Simulation summary

Crystal & Space group & Theory & Calculated E$_{g}$ (direct) [eV] & expt. \\
\hline
wurtzite CdS & P6$_{3}$mc & HSE & 2.226 & band gap 2.42 eV (hexagonal) \\